Computed values

| Crystal | Space group | Method | Result | measured |
|---|---|---|---|---|
| Sc2HfWO | P4/mmm | AM05 | volume per atom 16.1 A^3/atom | - |
| Sn1 V1 Zr1 | I4/mmm, #139 | PET-MAD-S 1.6 (machine-learned potential) | second-order elastic constant C44 62.95 GPa; Hill-averaged Poisson ratio 0.327 | - |
| ordered Hf0.5Zr0.5S1.5Te0.5 | P3m1, #156 | BLYP+SOC | theoretical energy band gap 0.00 eV | - |
| Bi2MoO6 | I-42m | HSE06 | theoretical energy band gap 3.95 eV | Bi2MoO6 (Pca21): band gap 2.7 eV (approximate value) |